First-principles data

formula	system	functional	remark	(A_∥ − A_iso)/2 for ¹⁰⁷Ag [MHz]
GaN	substitutional Ag on the Ga site, charge +1, spin 3/2, about C3v symmetry, nucleus: Ag with 4 N at 2.14 Å, part of the defect and with the most spin	DD-PBE0 on HSE06 geometries	transition-metal guests' couplings missed their lab check; the orbital term is left out, and may be large	-0.28